Calculations on the reaction [C2F3O2]* + HfCp(NMe2)3 → NMe2* + [C2F3O2]Hf(C5H5)(NMe2)2 (HfCp(NMe2)3 = (cyclopentadienyl)tris(dimethylamido)hafnium) at a full inhibitor layer of CF3COOH (bound by CF3COOH + NH2* → C2O2F3* + NH3; 3.4 per nm²) on NH2/NH-terminated amorphous Si3N4 (4.3 NH2/nm², 4.3 NH/nm²) (1.16 nm² surface unit cell) with optB88-vdW//r2SCAN+rVV10 (remark: not checked against measurements; its edge-sharing tetrahedra may be unusually reactive; one patch of a glass that a learned potential made; the slab has a lower form) yield a reaction energy from the separated reactants to the adsorbed products of -1.61 eV and a net reaction energy with reactants and products at infinite separation of -0.83 eV.
With r2SCAN+rVV10, we obtain for the reaction Ta-O + H2O → Ta-OH + H-O of one molecule with one Ta-O bond in vitreous Ta2O5 (scissile bond of 1.92 Å chosen to give a low-energy product, attacked Ta center 6-fold coordinated by O, departing O 2-fold by Ta with a bond angle of 143°) (remark: this method missed its lab check on reaction energies; a learned potential made the glass; other bonds change too; the search is unsure in glasses with a metal; the attacked bond doesn't fully break) a reaction energy relative to the gas-phase molecule and the pristine glass (negative = exothermic) of -1.36 eV.